{"compound": "Pb3 S1 Se1 Te1", "space_group": "P3m1", "method": "LDA", "remark": "doubtful: it includes the strain energy of another functional's geometry", "E_f [eV/atom]": -0.48}
{"compound": "Pb1 S1 Se1 Sn1", "space_group": "R3̄m", "system": "-1% biaxial strain in the (0001) plane", "method": "GGA-PBEsol", "lowest Γ-point phonon frequency excluding acoustic modes (imaginary reported as negative) [cm^-1]": 40.82}
{"compound": "Ga2 In1 P3", "space_group": "Cmc2₁", "system": "-1.2% biaxial strain in the (100) plane", "method": "DSH", "calculated VBM–CBM gap [eV]": 2.17}
{"compound": "As2 Ir2 Sr1", "space_group": "I4/mmm", "method": "SCAN", "volume [Å3/atom]": 19.7}
{"compound": "Li1 P1 Rh1 Sc1", "space_group": "F4̄3m", "method": "PBEsol on HSE06 bands + SOC", "direction-averaged μe at 300 K [cm² V⁻¹ s⁻¹]": 120.7, "orientation-averaged mobility of holes at 300 K [cm² V⁻¹ s⁻¹]": 155.2}
{"compound": "Ag1 In5", "space_group": "P4/mmm", "method": "HSE", "lowest Γ-point phonon frequency excluding acoustic modes (imaginary reported as negative) [cm^-1]": 15.45}
{"compound": "Sc2Ga2AlN5", "space_group": "R3m", "method": "r2SCAN+D3(BJ)", "calculated VBM–CBM gap [eV]": 1.78}
{"compound": "Al3 Ga4 P3 Sb4", "space_group": "R3m", "method": "HISS", "volume [Å3/atom]": 24.8}
{"compound": "Cu1 Hf4 Zn1", "space_group": "P4/mmm", "method": "r²SCAN", "volume [Å3/atom]": 19.0}
{"compound": "Cs2PoI6", "space_group": "I4/m", "system": "+4.5% biaxial strain in the (001) plane, other dimensions held", "method": "r²SCAN", "average high-frequency dielectric constant": 3.965, "directionally averaged long-wavelength refractive index": 1.991, "double refraction (ne − no)": 0.007}
{"compound": "SiSn", "space_group": "R-3m", "method": "HISS", "calculated VBM–CBM gap [eV]": 0.00}
{"compound": "As1 Cl1 Te1", "space_group": "P6₃mc", "system": "on the lattice of AsSeCl", "method": "LC-ωPBE", "calculated minimum direct energy gap [eV]": 5.791}
{"compound": "Br4 Cu1 Ga1", "space_group": "C2", "method": "r²SCAN", "average high-frequency dielectric constant": 3.667, "directionally averaged long-wavelength refractive index": 1.915}
{"compound": "As2 B1 Ga1", "space_group": "P4̄m2", "method": "GGA-PBEsol", "volume [Å3/atom]": 17.8}
{"compound": "pyrite-type zinc peroxide", "system": "+0.5% biaxial strain in the (110) plane", "method": "r2SCAN+D4", "remark": "without LO-TO splitting", "top zone-centre optical mode [cm^-1]": 883}
{"compound": "Mg3ZnSe3Te", "space_group": "Pm", "method": "PET-OMat-S (machine-learned potential)", "Voigt–Reuss–Hill shear modulus [GPa]": 16.55, "aggregate Young's modulus Y (VRH) [GPa]": 44.10, "isotropic Poisson ratio (VRH)": 0.333, "longitudinal sound velocity vl (polycrystalline) [km s⁻¹]": 4.188, "speed of sound (shear waves, polycrystal) [km s⁻¹]": 2.097, "elastic Debye temperature θD [K]": 231.4}